DFT results

Compound & Symmetry & System & Functional & Remark & Result \\
\hline
Ni3Si & Pm-3m & - & TM & - & atomic volume 10.4 Å^3/atom \\
ordered GaTe₀.₅Se₀.₅ & P6̄m2, No. 187 & neutral Ga monovacancy (V_Ga) (next to 1 Ga and 3 Se), calculated in a cell of 32 atoms & DFT (LDA) & doubtful: the moment doesn't fit the electron count, so bands are partly filled on this k-mesh & M_tot per cell 0.514 μB; highest spin moment of any atom 0.051 μB \\
YbRhIn₅ & P4/mmm, No. 123 & Ca-for-Yb substitution (Ca_Yb), 1 out of 4 & DFT-HSE06 & doubtful & DOS within ~0.4 eV of EF 0.333 states/eV per atom \\
Hf2PdP2 & P63/mmc & - & DFT-PBEsol & - & DOS within ~0.2 eV of EF 0.161 states/eV per atom; Hill-averaged shear modulus GH 64.76 GPa; Hill-averaged Young's modulus 172.6 GPa; stiffness matrix element C11 272.3 GPa; stiffness matrix element C12 182.8 GPa; stiffness matrix element C13 118.0 GPa \\